At the r²SCAN+rVV10 level, the reaction NH2N(CH3)2(g) → NH2* + N(CH3)2* (dissociative adsorption; NH2 goes to the N atom and N(CH3)2 to the Ga atom) at two bonded surface atoms (bare Ga and bare N) on adsorbate-free GaN(10-10) (1.32 nm² surface cell) shows a ZPE shift of the initial-state adsorption energy (before reaction) of 0.11 eV and a ΔZPE of reaction (separated reactants → product) of 0.02 eV.